crystal	system	theory	remark	result
α-Al2O3(0001), hydroxylated, 15.3 bridging OH groups/nm²	reaction O-H* + (O)2AlMe* → (O)3Al* + CH4 (later ligand exchange; following O-H* + AlMe3 → O-AlMe2* + CH4 and then O-H* + O-AlMe2* → (O)2AlMe* + CH4; the grafted Al is bonded to two O and one OH of the surface), surface supercell of 1.37 nm²	RPBE//r2SCAN+rVV10	not checked against measurements	reaction energy (to the separated products) -0.16 eV; reaction energy (to the separated products, at the best site found) -0.34 eV; reaction energy (to the adsorbed products, before desorption) -0.05 eV; desorption energy of the gaseous product -0.11 eV
the transition state for diffusion of N into the Ru(10-10) surface	the most weakly bound atom of an adsorbed layer of 10.1 N atoms/nm² (7 per cell), with the others left on the surface, between its most stable site up to 2.15 Å deep and that 2.15 to 4.3 Å deep	rev-vdW-DF2	the saddle leads to a state with another adatom moved	largest displacement of a host atom (in the cell, from all its N atoms together) 0.48 Å; strain energy of the host lattice (in the cell, from all its N atoms together) 3.23 eV